MnAuHg (space group I4mm) by OFR2 -> density 14.27 g/cm3, total DOS at the Fermi energy 0.27 per eV per atom
Mg26O25 (space group Pmmm) by DFT-r2SCAN -> density 3.03 g/cm3, E_hull (compound itself excluded from the hull) 122 meV/atom, E_coh per atom 5.06 eV per atom, total DOS at the Fermi energy 0.05 per eV per atom
CrVO3 (space group R32) by r2SCAN+U -> Gibbs free energy of OH adsorption 0.33 eV, overpotential for water oxidation to O₂ 0.53 V, reaction Gibbs energy ΔG of the OH-to-O step 1.17 eV
TiVO4 (space group C2/m) by r2SCAN+U -> mean atomic volume 12 A^3/atom